DFT results

MACE-MPA-0 (machine-learned potential) run on CaCO3-IIIb, (001)-oriented surface, 12.4 Å thick film finished: surface energy γ = 0.48 J/m^2; vs experimental value: CaCO3 (R-3c): surface energy = 0.23 J/m² (single crystal, solid-vapour)
r²SCAN run on Al2GeS (I-42d), (110)-oriented surface, 5.9 Å thick film finished: surface energy γ = 0.83 J/m^2
LDA run on La3Si2C2 (I4/mmm), (100)-oriented surface, 9.5 Å thick film (remark: doubtful: it includes the strain energy of another functional's geometry) finished: surface energy γ = 1.33 J/m^2
HSE run on PuOsB4 (Cmmm), (010) surface, 14.1 Å film (remark: not the ground state; doubtful: it includes the strain energy of another functional's geometry) finished: surface energy γ = 2.75 J/m^2
GGA-PBEsol run on Y3Cu4Zn2 intermetallic (C2/m), (110)-oriented surface, 11.6 Å thick film finished: surface energy γ = 1.40 J/m^2
optB88-vdW run on SrAg3Ga intermetallic (I4mm), (100)-oriented surface, 7.0 Å thick film (remark: doubtful: it includes the strain energy of another functional's geometry) finished: surface energy γ = 0.83 J/m^2
GGA-PBEsol run on zirconium molybdenum oxide ZrMoO4 (I4_1/amd), (110)-oriented surface, 7.0 Å thick film (remark: doubtful: two programs disagree under PBEsol) finished: surface energy γ = 1.35 J/m^2
PET-MAD-S 1.6 (machine-learned potential) run on scandium sulfide Sc2S3 (Fddd), (010)-oriented surface, 7.7 Å thick film finished: surface energy γ = 0.58 J/m^2
GGA-PBEsol run on MgLaZnIn intermetallic (F-43m), (110)-oriented surface, 7.7 Å thick film finished: surface energy γ = 0.87 J/m^2
LDA run on CrRh intermetallic (P4/mmm), (110)-oriented surface, 7.4 Å thick film (remark: doubtful: it includes the strain energy of another functional's geometry) finished: surface energy γ = 4.11 J/m^2
SevenNet-0 (machine-learned potential) run on RuFeRhGa intermetallic (F-43m), (110)-oriented surface, 6.3 Å thick film finished: surface energy γ = 1.83 J/m^2
r²SCAN run on LaInOSe2 (P4/nmm), (100)-oriented surface, 6.1 Å thick film finished: surface energy γ = 0.68 J/m^2
r²SCAN run on zinc molybdenum oxide ZnMoO4 (P2/c), (110)-oriented surface, 3.6 Å thick film finished: surface energy γ = 0.65 J/m^2
r²SCAN run on Mg2Zn3SSe4 (R3m), (11-20)-oriented surface, 8.0 Å thick film finished: surface energy γ = 0.44 J/m^2
r²SCAN run on MoIr3Al2 intermetallic (P4/mmm), (110)-oriented surface, 12.2 Å thick film finished: surface energy γ = 2.66 J/m^2
HSE run on PtNi8 intermetallic (I4/mmm), (100)-oriented surface, 15.0 Å thick film (remark: doubtful: it includes the strain energy of another functional's geometry) finished: surface energy γ = 1.34 J/m^2